{"compound": "gas-phase reaction Ga(OH) → Ga + OH", "method": "r2SCAN-D4//PBE0-D3(BJ)", "remark": "not checked against measurements", "bond dissociation enthalpy at 298 K [kJ/mol]": 450.2}
{"compound": "gas-phase reaction V(SiMe3)Cl3 → VCl3 + SiMe3", "method": "CCSD(T)//PBE0-D3(BJ)", "remark": "not checked against measurements; the program warned about an electronic state", "bond dissociation enthalpy at 298 K [kJ/mol]": 197.3}
{"compound": "gas-phase reaction ZnMe(tBu) → ZnMe + tBu", "method": "ωB97M(2)//PBE0-D3(BJ)", "remark": "the same calculation in ωB97M-V missed its lab check", "bond dissociation enthalpy at 298 K [kJ/mol]": 259.9}
{"compound": "the gas-phase reaction Mn(dmp)2 → Mn(dmp) + dmp", "system": "dmp: 3-dimethylaminopropyl", "method": "r2SCAN-D4//PBE0-D3(BJ)", "remark": "not checked against measurements", "bond dissociation enthalpy at 298 K [kJ/mol]": 287.2}